gallium(III) nitride, Be at the Ga position paired with Zn at the Ga position, charge -1, spin 1/2, about C1 symmetry, nucleus: Be with 4 N at 1.80 to 1.83 Å, part of the defect, 1.81 Å from the atom with the most spin by PBEsol on HSE06 geometries -> A_iso(⁹Be) 2.48 MHz, ⁹Be anisotropic hyperfine parameter b (A∥ = a + 2b) -0.56 MHz, quadrupole interaction constant eQV_zz/h for ⁹Be 0.23 MHz, Voronoi spin population of the atom 0.001 electrons